DFT results

crystal  space group  theory  result
Y2MgIn  P4/mmm  r2SCAN  main component Vzz of the EFG tensor at In -6.57 ×10²¹ V/m²; electric field gradient asymmetry η at the indium nucleus 0.00; abs(CQ) for In 123 MHz; highest nuclear quadrupole resonance frequency of indium 20.4 MHz
lithium lutetium oxide Li₄Lu₂O₅  Cmmm, orthorhombic  r2SCAN  main component Vzz of the EFG tensor at Lu -6.74 ×10²¹ V/m²; electric field gradient asymmetry η at the lutetium nucleus 0.94; abs(CQ) for Lu 569 MHz; highest nuclear quadrupole resonance frequency of lutetium 110 MHz
C₅H₆ClN₃O  Pnma, orthorhombic  r2SCAN+rVV10  main component Vzz of the EFG tensor at O 15.8 ×10²¹ V/m²; electric field gradient asymmetry η at the oxygen nucleus 0.39; abs(CQ) for O 9.79 MHz; highest nuclear quadrupole resonance frequency of oxygen 2.85 MHz; main component Vzz of the EFG tensor at Cl 34.4 ×10²¹ V/m²; electric field gradient asymmetry η at the chlorine nucleus 0.25
MgIn4Bi3  P-1  r2SCAN+rVV10  main component Vzz of the EFG tensor at Mg -0.81 ×10²¹ V/m²; electric field gradient asymmetry η at the magnesium nucleus 0.50; abs(CQ) for Mg 3.91 MHz; highest nuclear quadrupole resonance frequency of magnesium 1.12 MHz
SmAuPb intermetallic  P6₃/mmc, hexagonal  r2SCAN  main component Vzz of the EFG tensor at Pb -5.51 ×10²¹ V/m²; electric field gradient asymmetry η at the lead nucleus 0.00
francium potassium hafnium oxide FrKHfO₃  Cmcm, orthorhombic  r2SCAN  main component Vzz of the EFG tensor at Fr 27.6 ×10²¹ V/m²; electric field gradient asymmetry η at the francium nucleus 0.45; main component Vzz of the EFG tensor at K -2.18 ×10²¹ V/m²; electric field gradient asymmetry η at the potassium nucleus 0.44; abs(CQ) for K 3.18 MHz; highest nuclear quadrupole resonance frequency of potassium 1.64 MHz
Ti4Co3Ni  R-3m  r2SCAN  main component Vzz of the EFG tensor at Ni 0.08 ×10²¹ V/m²; electric field gradient asymmetry η at the nickel nucleus 0.00; abs(CQ) for Ni 0.296 MHz; highest nuclear quadrupole resonance frequency of nickel 0.148 MHz
NaSrNb2O6F  I-4m2  r2SCAN  main component Vzz of the EFG tensor at Na 0.30 ×10²¹ V/m²; electric field gradient asymmetry η at the sodium nucleus 0.00; abs(CQ) for Na 0.761 MHz; highest nuclear quadrupole resonance frequency of sodium 0.381 MHz; main component Vzz of the EFG tensor at Sr -2.73 ×10²¹ V/m²; electric field gradient asymmetry η at the strontium nucleus 0.00
CrNi₅ intermetallic  Cmmm, orthorhombic  r2SCAN  main component Vzz of the EFG tensor at Cr 1.46 ×10²¹ V/m²; electric field gradient asymmetry η at the chromium nucleus 0.16; abs(CQ) for Cr 5.31 MHz; highest nuclear quadrupole resonance frequency of chromium 2.67 MHz
Y₅Ag₄Ga intermetallic  P4/mmm, tetragonal  r2SCAN  main component Vzz of the EFG tensor at Ga -2.89 ×10²¹ V/m²; electric field gradient asymmetry η at the gallium nucleus 0.00; abs(CQ) for Ga 12.0 MHz; highest nuclear quadrupole resonance frequency of gallium 5.98 MHz
MoTeS  R3m  r2SCAN+rVV10  main component Vzz of the EFG tensor at Mo -5.87 ×10²¹ V/m²; electric field gradient asymmetry η at the molybdenum nucleus 0.00; abs(CQ) for Mo 3.12 MHz; highest nuclear quadrupole resonance frequency of molybdenum 0.936 MHz; main component Vzz of the EFG tensor at Te -22.9 ×10²¹ V/m²; electric field gradient asymmetry η at the tellurium nucleus 0.00
Sc₃SeI₄Br₃  P3m1, trigonal  r2SCAN+rVV10  main component Vzz of the EFG tensor at Br -15.4 ×10²¹ V/m²; electric field gradient asymmetry η at the bromine nucleus 0.18; abs(CQ) for Br 115 MHz; highest nuclear quadrupole resonance frequency of bromine 57.6 MHz
hafnium cobalt germanide HfCoGe₂  P4/nmm, tetragonal  r2SCAN  main component Vzz of the EFG tensor at Hf -9.71 ×10²¹ V/m²; electric field gradient asymmetry η at the hafnium nucleus 0.16; abs(CQ) for Hf 791 MHz; highest nuclear quadrupole resonance frequency of hafnium 169 MHz; main component Vzz of the EFG tensor at Co -1.85 ×10²¹ V/m²; electric field gradient asymmetry η at the cobalt nucleus 0.88
gadolinium lutetium oxide GdLuO₃  Pnma, orthorhombic  r2SCAN  main component Vzz of the EFG tensor at Gd -21.3 ×10²¹ V/m²; electric field gradient asymmetry η at the gadolinium nucleus 0.72; abs(CQ) for Gd 654 MHz; highest nuclear quadrupole resonance frequency of gadolinium 354 MHz; main component Vzz of the EFG tensor at Lu 11.6 ×10²¹ V/m²; electric field gradient asymmetry η at the lutetium nucleus 0.50
ScPt4Zn3  I4/mmm  r2SCAN  main component Vzz of the EFG tensor at Sc -2.41 ×10²¹ V/m²; electric field gradient asymmetry η at the scandium nucleus 0.00; abs(CQ) for Sc 12.8 MHz; highest nuclear quadrupole resonance frequency of scandium 2.74 MHz
barium palladium indium germanide BaPd₂InGe  P4/nmm, tetragonal  r2SCAN  main component Vzz of the EFG tensor at Ba 1.96 ×10²¹ V/m²; electric field gradient asymmetry η at the barium nucleus 0.00; abs(CQ) for Ba 11.2 MHz; highest nuclear quadrupole resonance frequency of barium 5.59 MHz; main component Vzz of the EFG tensor at In -4.54 ×10²¹ V/m²; electric field gradient asymmetry η at the indium nucleus 0.00
RhPtGaAl  P4mm  r2SCAN  main component Vzz of the EFG tensor at Al 0.67 ×10²¹ V/m²; electric field gradient asymmetry η at the aluminum nucleus 0.00; abs(CQ) for Al 2.36 MHz; highest nuclear quadrupole resonance frequency of aluminum 0.708 MHz
potassium silver chromium oxide K₃AgCr₂O₈  P-3m1, trigonal  r2SCAN  main component Vzz of the EFG tensor at Ag -4.03 ×10²¹ V/m²; electric field gradient asymmetry η at the silver nucleus 0.00; main component Vzz of the EFG tensor at Cr -1.55 ×10²¹ V/m²; electric field gradient asymmetry η at the chromium nucleus 0.00; abs(CQ) for Cr 5.61 MHz; highest nuclear quadrupole resonance frequency of chromium 2.81 MHz
BaSnBi intermetallic  Cmcm, orthorhombic  r2SCAN+rVV10  main component Vzz of the EFG tensor at Bi 50.5 ×10²¹ V/m²; electric field gradient asymmetry η at the bismuth nucleus 0.58; abs(CQ) for Bi 515 MHz; highest nuclear quadrupole resonance frequency of bismuth 83.5 MHz
Y₂RuAg intermetallic  P4/mmm, tetragonal  r2SCAN  main component Vzz of the EFG tensor at Ag -2.07 ×10²¹ V/m²; electric field gradient asymmetry η at the silver nucleus 0.00
In3SnO6  R-3  r2SCAN  main component Vzz of the EFG tensor at In -5.71 ×10²¹ V/m²; electric field gradient asymmetry η at the indium nucleus 0.69; abs(CQ) for In 107 MHz; highest nuclear quadrupole resonance frequency of indium 17.1 MHz
ruthenium platinum phosphide RuPtP  Pnma, orthorhombic  r2SCAN  main component Vzz of the EFG tensor at Ru -3.01 ×10²¹ V/m²; electric field gradient asymmetry η at the ruthenium nucleus 0.40; abs(CQ) for Ru 33.4 MHz; highest nuclear quadrupole resonance frequency of ruthenium 9.74 MHz; main component Vzz of the EFG tensor at P 3.93 ×10²¹ V/m²; electric field gradient asymmetry η at the phosphorus nucleus 0.90
BaCo(PO₄)₂  R-3, rhombohedral  r2SCAN+U  main component Vzz of the EFG tensor at Ba 14.4 ×10²¹ V/m²; electric field gradient asymmetry η at the barium nucleus 0.00; abs(CQ) for Ba 82.0 MHz; highest nuclear quadrupole resonance frequency of barium 41.0 MHz; main component Vzz of the EFG tensor at Co 12.2 ×10²¹ V/m²; electric field gradient asymmetry η at the cobalt nucleus 0.00
Tl₆TeI₂Cl₂  C2/m, monoclinic  r2SCAN+rVV10  main component Vzz of the EFG tensor at Te 12.7 ×10²¹ V/m²; electric field gradient asymmetry η at the tellurium nucleus 0.24; main component Vzz of the EFG tensor at I -5.89 ×10²¹ V/m²; electric field gradient asymmetry η at the iodine nucleus 0.60; abs(CQ) for I 98.0 MHz; highest nuclear quadrupole resonance frequency of iodine 27.7 MHz